DFT results

DFT (LDA) gives Li2TeCl6 [P-31m] (P-31m order with 33% unlike pairs) a volume of 19.8 Å3/atom.
DFT-r2SCAN predicts that Pt$_{5}$CuP [P4/mmm] (under uniaxial strain of +2.4% in the [100] direction) has a volume of 14.9 Å3/atom.
MACE-MPA-0 (machine-learned potential) predicts that Ti$_{8}$V [I4/mmm] has a formation energy of 0.09 eV atom⁻¹.
PET-OMAD-S (machine-learned potential) gives CdO [Fm-3m] (+0.75% uniaxial strain along [001]) a strain energy E$_{s}$ of 0.296 meV/atom and a uniaxial stress (tension positive) of 0.961 GPa.
DFT-PBEsol predicts that LaAg$_{5}$ [F$\bar{4}$3m] (remark: without LO-TO splitting) has a maximum zone-center phonon frequency (no LO-TO splitting) of 242 cm⁻¹.
DFT-PBEsol gives Mn3FePd4 [P2/m] (-0.5% biaxial strain in the (001) plane) a lattice parameter along the a axis of 4.477 Å, a lattice constant b of 2.830 Å, a lattice constant c of 9.011 Å, a crystal density of 9.607 g/cm3, an avg. NN distance r$_{NN}$ of 2.641 Å and a shortest Pd–neighbor distance in the first coordination shell of 2.634 Å.
DFT-HSE06 predicts that Cr$_{3}$HfCN$_{3}$ [P4/mmm] has a magnetization M of 1.07 μB per atom.
BEEF-vdW gives CoNiAl [I4mm] a formation energy of -0.30 eV atom⁻¹.
DFT-PBEsol predicts that Gd$_{3}$O$_{2}$F$_{4}$ [I4/mmm] has a shear sound speed (polycrystalline) of 2.603 km/s and a Debye temperature (elastic) of 365.1 K.
WC predicts that YbPt [Pm-3m] (+1.2% biaxial strain in the (111) plane) (remark: doubtful: the average over energy may be far from the value at the Fermi level itself, and can even change the other way) has a density of states within about 0.2 eV of the Fermi energy of 10.17 states/eV per atom.
DFT-PBEsol gives Zr$_{2}$PtNiSi$_{4}$ [Cmc2$_{1}$] (+1.5% (001) biaxial strain) a density of states within about 0.4 eV of the Fermi energy of 0.498 states/eV per atom, a strain energy E$_{s}$ of 5.149 meV/atom and a mean biaxial stress (tension positive) of 3.425 GPa.
DFT-r2SCAN predicts that Mg$_{2}$Cd$_{2}$Se$_{3}$Te [C2] has a shear sound speed (polycrystalline) of 1.861 km/s and a Debye temperature (elastic) of 202.6 K.